Calculated properties

cubic BN, nitrogen–boron divacancy (Vac_N–Vac_B), charge -1, spin 1/2, about Cs symmetry, nucleus: B with 4 N at 1.48 to 1.60 Å, 3.04 Å from the atom with the most spin, mean of 2 alike; DFT-HSE06 (remark: in a test radical the isotropic part was over 25% off the all-electron value); smallest-magnitude principal value of the ¹¹B hyperfine tensor: -2.20 MHz; principal ¹¹B hyperfine coupling constant with the second-largest absolute value: -3.83 MHz; largest-magnitude principal value of the ¹¹B hyperfine tensor: -4.55 MHz; core polarisation term of the ¹¹B isotropic HFCC: 0.37 MHz